DFT results

compound; space group; system; method; remark; result; expt.
Ga2NP; R3m; -1% uniaxial strain along [1-100]; r2SCAN meta-GGA; -; "DOS within ~0.2 eV of EF 0.059 states/eV per atom; strain energy Es 0.752 meV/atom; uniaxial stress σ (positive in tension) -1.572 GPa"; -
tetragonal Cd1 Hf4 Rh1; P4/mmm; at the lattice parameters of Hf4RhIn; r2SCAN meta-GGA; -; "DOS within ~0.2 eV of EF 0.618 states/eV per atom; direction-averaged Drude plasma frequency 3.739 eV; in-plane Drude plasma frequency 4.269 eV; ωp ∥ c 2.342 eV; directionally averaged resistivity–mean free path product 15.42 10⁻¹⁶ Ω m²; ρ0λ within the basal plane 12.14 10⁻¹⁶ Ω m²"; -
NiCu2; P-3m1; -; OFR2; -; "DOS within ~0.2 eV of EF 0.586 states/eV per atom; ⟨vF⟩ 4.821 10⁵ m/s"; -
Ti4Nb3; R-3m; -; HSE06 hybrid DFT; -; DOS within ~0.2 eV of EF 0.944 states/eV per atom; -
tetragonal Ag1 Ti2 V1; P42/mmc; -; OFR2; -; DOS within ~0.2 eV of EF 0.915 states/eV per atom; -
BaIrRhP2; I-4m2; -; r2SCAN meta-GGA; -; "DOS within ~0.2 eV of EF 0.506 states/eV per atom; direction-averaged Drude plasma frequency 4.269 eV; in-plane Drude plasma frequency 4.413 eV; ωp ∥ c 3.965 eV; directionally averaged resistivity–mean free path product 15.07 10⁻¹⁶ Ω m²; ρ0λ within the basal plane 14.22 10⁻¹⁶ Ω m²"; -
orthorhombic Ru1 V4 W1; Cmmm; -3% biaxial strain parallel to (001); DFT-LDA; -; DOS within ~0.2 eV of EF 0.514 states/eV per atom; -
CsCl-type CoGa; -; under uniaxial strain of -1% in the [001] direction; WC; doubtful: the average over energy may be far from the value at the Fermi level itself, and can even change the other way; "DOS within ~0.2 eV of EF 0.692 states/eV per atom; ⟨vF⟩ 2.687 10⁵ m/s"; -
cubic K2 O6 Ta1 Zr1; Fm-3m; -; DFT-LDA; -; DOS within ~0.2 eV of EF 0.497 states/eV per atom; -
corundum-type V2O3; R-3c; -; r2SCAN meta-GGA; -; "DOS within ~0.2 eV of EF 0.504 states/eV per atom; spin polarization around the Fermi energy 100 %; largest local magnetic moment (spin contribution) 1.659 μ_B"; ordered moment 1.2 μB (for V)
orthorhombic Ge1 In1 Y2; Amm2; -; HSE06 hybrid DFT; -; "DOS within ~0.2 eV of EF 0.548 states/eV per atom; ⟨vF⟩ 4.286 10⁵ m/s"; -
Co4ZrTaSi4; Cmmm; +0.8% biaxial strain in the (001) plane; r2SCAN meta-GGA; -; "DOS within ~0.2 eV of EF 0.411 states/eV per atom; strain energy Es 2.368 meV/atom; mean biaxial stress (tension positive) 3.657 GPa"; -
monoclinic Co1 Te5; P2/m; at 3 GPa; GGA-PBEsol; -; DOS within ~0.2 eV of EF 0.582 states/eV per atom; -
hexagonal Cu1 In1 Sc1; P63/mmc; -; AM05; -; DOS within ~0.2 eV of EF 0.727 states/eV per atom; -
tetragonal Ba3 Ca1 Mg2; P4/mmm; -; r2SCAN meta-GGA; -; "DOS within ~0.2 eV of EF 1.063 states/eV per atom; direction-averaged Drude plasma frequency 2.789 eV; in-plane Drude plasma frequency 2.991 eV; directionally averaged resistivity–mean free path product 25.09 10⁻¹⁶ Ω m²; ρ0λ within the basal plane 21.69 10⁻¹⁶ Ω m²; ρλ along the c-axis 36.52 10⁻¹⁶ Ω m²"; -
orthorhombic Nb5 Pt2 Ta3; Amm2; shear strain of +3.6% between the [010] and [100] directions; r2SCAN meta-GGA; -; "DOS within ~0.2 eV of EF 1.020 states/eV per atom; strain energy Es 3.857 meV/atom; shearing stress (τ) 2.190 GPa"; -